DFT results

According to r²SCAN, intermetallic Sr₃Pt₂ (R3̄) has a CIE 1976 lightness of 69, a CIE 1976 a* coordinate of 1, a yellowness (b*) of 2 and a C* of 2.

According to r2SCAN+U+rVV10, MoBr₂Cl₃ (P1̄) has a μ0M of 0.073 T.

According to r²SCAN, ZrTiCSb (P3̄m1) has a reflectance at 450 nm of 42 %, a reflectance at 550 nm of 52 %, a reflectance at 633 nm of 53 % and a reflectance at 650 nm of 54 %.

At the r²SCAN level, CoGe₃ (cobalt germanide) (Cmce) shows a minimum Co–Ge interatomic distance of 2.40 Å and a shortest Ge–Ge distance of 2.47 Å.

At the r2SCAN+U level, Mn₄(P₄O₁₃)(PO₄)(P₂O₇) (P1̄) shows a second-order elastic constant C45 of 1.7 GPa, a second-order elastic constant C46 of -4.0 GPa and a second-order elastic constant C56 of -2.4 GPa.

At the r2SCAN+rVV10 level, KZnNpS3 (Cmcm) shows a potassium 3p occupation number per atom of 6.0, an occupied K 3p band centre relative to the VBM of -14.85 eV, a zinc 3d occupation number per atom of 10, an occupied Zn 3d band centre relative to the VBM of -8.19 eV, a neptunium 6d occupation number per atom of 2.0 and a neptunium 5f occupation number per atom of 4.2.

According to r²SCAN, Ti₂MoP₂ (titanium molybdenum phosphide) (P4/mbm) has a minimum Mo–P interatomic distance of 2.47 Å and a minimum Ti–P interatomic distance of 2.50 Å.

According to r²SCAN, Sc2Ir3PtSi4 (P-4m2) has a scandium 3d occupation number per atom of 1.8, a centroid of the occupied Sc 3d PDOS (EF = 0) of -2.25 eV, an iridium 5d occupation number per atom of 8.2, a centroid of the occupied Ir 5d PDOS (EF = 0) of -3.69 eV, a platinum 5d occupation number per atom of 8.9 and a centroid of the occupied Pt 5d PDOS (EF = 0) of -4.83 eV.

According to HSE, Na₂LiMoCl₆ (sodium lithium molybdenum chloride) (R3) has a calculated direct band gap of 3.81 eV.

According to r²SCAN, CaLa2Ni8Pt (R-3m) has a mean Bader charge on calcium atoms of 1.35 e, a mean Bader charge on lanthanum atoms of 1.29 e, a mean Bader charge on nickel atoms of -0.34 e and a mean Bader charge on platinum atoms of -1.21 e.

At the r²SCAN level, La₂VIr₃Ge₄ (lanthanum vanadium iridium germanide) (P4̄m2) shows an elastic shear modulus of 42.0 GPa, a Young's modulus (Y) of 115 GPa, a Poisson ratio of 0.37, a calculated density of 10.4 g/cm3, a bulk modulus (K) of 142 GPa and a universal anisotropy index A^U of 0.46.

According to r2SCAN+rVV10, BaAsSe₂F (P1̄) has a second-order elastic constant C44 of 10.6 GPa, a second-order elastic constant C55 of 13.9 GPa, a second-order elastic constant C66 of 15.8 GPa, a second-order elastic constant C14 of -2.5 GPa, a second-order elastic constant C15 of 4.3 GPa and a second-order elastic constant C16 of -0.2 GPa.